Simulation summary

Formula	Symmetry	Case	Method	Cleavage energy [J/m2]
MoSeTe	No. 160	atomically thin sheet, 2-layer stack	LDA	0.34
HfNI	No. 166	atomically thin sheet, thickness 1 layer	PBE+D3(BJ)	0.36
WMoS2Te2	Cm	sheet, 3 layers	PET-OMAD-S+D3(BJ) (machine-learned potential)	0.89
InGaSe2	Cm	sheet, 1 layer	PBE+D3(BJ)	0.29
WHfSe4	Cm	sheet, 1 layer	optB88-vdW	0.41
3R-MoS2	R3m	sheet, 1 layer	PET-OMAD-S+D3(BJ) (machine-learned potential)	0.88
Bi2Sb2Se3Te3	Pm	sheet, 2 layers	PBE+D4	0.44
MoSSe	P63mc	sheet, 2 layers	LDA	0.35
VTeSe	P3m1	sheet, 1 layer	PBE+D3(BJ)	0.63
Sb2S3	No. 12	atomically thin sheet, 2-layer stack	LDA	0.18
SbGaSe2Te	R3m	sheet, 3 layers	PBE+D3(BJ)	0.51
WMoSe4	No. 12	atomically thin sheet, thickness 1 layer	PBE+D3(BJ)	0.57
NbWS4	No. 8	atomically thin sheet, 2-layer stack	PBE+D3(BJ)	0.62
alpha-SnO	-	atomically thin sheet, thickness 1 layer	PBE+D3	0.42
rhombohedral Bi2Te3	No. 166	atomically thin sheet, thickness 1 layer	CHGNet 0.3.0+D3(BJ) (machine-learned potential)	0.37
Sn3Se4S2	No. 2	atomically thin sheet, thickness 1 layer	r2SCAN+D3(BJ)	0.29
ZrNCl	No. 166	atomically thin sheet, 2-layer stack	r2SCAN+rVV10	0.25
Bi2Te3-type In2Te3	-	atomically thin sheet, 3-layer stack	PBE+D3(BJ)	0.55
PbO	No. 31	atomically thin sheet, 4-layer stack	rev-vdW-DF2	0.28
Mg2ZnCl6	No. 12	atomically thin sheet, 2-layer stack	PET-OMat-S+D3(BJ) (machine-learned potential)	0.21
SiSSe	No. 156	atomically thin sheet, thickness 1 layer	PET-MAD-S 1.6+D3(BJ) (machine-learned potential)	0.35
Sn3GeSe4	No. 8	atomically thin sheet, 2-layer stack	rev-vdW-DF2	0.53
ZrTe2	No. 164	atomically thin sheet, 4-layer stack	LDA	0.33
1T-TiSe2	P-3m1	sheet, 2 layers	LDA	0.31